an O vacancy near the interface of amorphous HfO2 on monolayer WS2 (2.1 Å into the amorphous HfO2 from interface 1, at a site bonded to 3 Hf) was studied in r2SCAN+rVV10 (remark: one site in one model; shallow levels aren't counted; a lower structure may be missing), where its charge state stable throughout the bandgap of single-layer WS2 equals 2 e.